| crystal | symmetry | case | method | result |
|---|---|---|---|---|
| AgBC$_{4}$N$_{4}$ | P-43m | uniaxial [001] strain of -3% | LDA | strain energy 0.443 meV per atom; axial stress under uniaxial loading (tensile positive) -0.247 GPa |
| MoSTe | R3m | under biaxial strain of +2% in the (0001) plane | r²SCAN+rVV10 | strain energy 10.54 meV per atom; half-trace of the in-plane stress tensor (compression negative) 3.905 GPa |
| InGa2AlSb4 | Amm2 | -3% biaxial strain in the (100) plane | LDA | strain energy 18.20 meV per atom; half-trace of the in-plane stress tensor (compression negative) -3.348 GPa |
| ScGaAl2N4 | Cm | -2% uniaxial strain along [001] | PBEsol | strain energy 3.085 meV per atom; axial stress under uniaxial loading (tensile positive) -4.070 GPa |
| ordered Sr$_{0.5}$Ca$_{0.5}$O | I4$_{1}$/amd | uniaxial [110] strain of -3% | PBEsol | strain energy 7.096 meV per atom; axial stress under uniaxial loading (tensile positive) -5.021 GPa |
| Fe$_{3}$Al | Fm-3m | under biaxial strain of +2.4% in the (111) plane | PET-OMat-S (machine-learned potential) | strain energy 13.44 meV per atom; half-trace of the in-plane stress tensor (compression negative) 7.279 GPa |
| Sc$_{2}$SbAsO$_{6}$ | R3m | under biaxial strain of +1.6% in the (10-10) plane | PBEsol | strain energy 2.831 meV per atom; half-trace of the in-plane stress tensor (compression negative) 1.940 GPa |
| Si$_{6}$GeCSn$_{4}$ | C2 | under biaxial strain of +1.2% in the (001) plane | HISS | strain energy 3.055 meV per atom; half-trace of the in-plane stress tensor (compression negative) 1.821 GPa |
| Na2GeMoN4 | I-4 | +1.6% uniaxial strain along [001], other dimensions held | PET-OMat-S+D3(BJ) (machine-learned potential) | strain energy 1.245 meV per atom; axial stress under uniaxial loading (tensile positive) 1.764 GPa |
| Sr$_{2}$CAs$_{2}$ClBr | Cm | uniaxial strain ∥ [010]: -1.5%, transverse dimensions constant | r2SCAN | strain energy 0.768 meV per atom; axial stress under uniaxial loading (tensile positive) -0.561 GPa |
| MgCN$_{2}$ | R-3m | uniaxial [0001] strain of -0.5% | r2SCAN | strain energy 0.339 meV per atom; axial stress under uniaxial loading (tensile positive) -1.858 GPa |
| hexagonal InGaO$_{3}$ | P6$_{3}$/mmc | uniaxial strain ∥ [11-20]: -2.25%, transverse dimensions constant | r2SCAN | strain energy 5.640 meV per atom; axial stress under uniaxial loading (tensile positive) -7.120 GPa |
| Ca4Bi2O | I4/mmm | +4.5% shear strain between [001] and [110] | PBEsol | strain energy 4.020 meV per atom; τ 1.122 GPa |
| CaWO4 | I41/a | +3% uniaxial strain along [001], other dimensions held | OFR2 | strain energy 3.834 meV per atom; axial stress under uniaxial loading (tensile positive) 3.563 GPa |
| BeHg$_{3}$S$_{4}$ | I-42m | under biaxial strain of +1% in the (001) plane | r²SCAN+D3(BJ)-ATM | strain energy 0.875 meV per atom; half-trace of the in-plane stress tensor (compression negative) 0.628 GPa |
| Cs$_{2}$Ga$_{2}$BrCl$_{5}$ | P1 | under biaxial strain of +1% in the (001) plane | PBEsol | strain energy 0.432 meV per atom; half-trace of the in-plane stress tensor (compression negative) 0.189 GPa |
| zinc blende Si$_{0.5}$Ge$_{0.5}$ | F-43m | uniaxial strain ∥ [110]: +2.25%, transverse dimensions constant | PET-OMat-S (machine-learned potential) | strain energy 4.910 meV per atom; axial stress under uniaxial loading (tensile positive) 3.175 GPa |
| Sc$_{2}$InN$_{3}$ | P-3m1 | under biaxial strain of -2.4% in the (0001) plane | PBEsol | strain energy 20.72 meV per atom; half-trace of the in-plane stress tensor (compression negative) -12.12 GPa |
| SrCuO$_{2}$ | Cmcm | applied [010]–[001] shear of +2.4% | PET-OMat-S (machine-learned potential) | strain energy 1.807 meV per atom; τ 1.635 GPa |
| stannite-type Cu$_{2}$ZnSiTe$_{4}$ | - | under biaxial strain of -1.2% in the (100) plane | PET-OMat-S+D3(BJ) (machine-learned potential) | strain energy 1.696 meV per atom; half-trace of the in-plane stress tensor (compression negative) -0.869 GPa |
| FrInO$_{2}$ | I-42d | uniaxial [100] strain of +2% | SCAN+rVV10 | strain energy 1.861 meV per atom; axial stress under uniaxial loading (tensile positive) 1.504 GPa |
| Mg$_{2}$OS | Pmmn | +1.6% biaxial strain parallel to (001), zero out-of-plane strain | r²SCAN+D3(BJ) | strain energy 5.266 meV per atom; half-trace of the in-plane stress tensor (compression negative) 3.936 GPa |
| zinc blende BeO | - | under biaxial strain of +3% in the (001) plane | Tersoff (force field) | strain energy 17.48 meV per atom; half-trace of the in-plane stress tensor (compression negative) 12.18 GPa |
| InGaZnO$_{4}$ | R3m | +1% biaxial strain parallel to (10-10), zero out-of-plane strain | SOGGA11 | strain energy 1.723 meV per atom; half-trace of the in-plane stress tensor (compression negative) 3.075 GPa |